C₆H₈N₂OS (P2₁/c, No. 14) / r2SCAN+rVV10 / energy offset between the first and second valence bands 0.00 eV
Rh4Ga3Sn (I4/mmm) / r2SCAN / EFG Vzz (Rh) 2.38 ×10²¹ V/m² / Rh-site field-gradient asymmetry parameter 0.29 / EFG Vzz (Sn) -9.00 ×10²¹ V/m² / Sn-site field-gradient asymmetry parameter 0.00
La₆NiGe₂S₁₄ (P3, No. 143) / r2SCAN / second-order elastic constant C11 107 GPa / second-order elastic constant C12 40.7 GPa / second-order elastic constant C13 45.6 GPa / second-order elastic constant C33 92.6 GPa / second-order elastic constant C44 36.5 GPa / second-order elastic constant C14 1.7 GPa
AgAl₄ (I4/m, No. 87) / r2SCAN / real part of the dielectric constant at a wavelength of 633 nm -25 / ε″(633 nm) 26